First-principles data

At the r2SCAN level, a neutral La vacancy in HfLaNO$_{2}$ [I2$_{1}$2$_{1}$2$_{1}$] (30-atom cell) shows a mean outward NN displacement Δr around the defect of 0.428 angstrom and a maximum atomic displacement in the host lattice of 0.487 angstrom.

According to HSE06, Co at the Zn position (site 4 of 7) in MgO$_{8}$Zn$_{7}$ [R3m] (1 in 21) (remark: doubtful: it includes the strain energy of another functional's geometry) has an energy of substitution of -0.1 eV.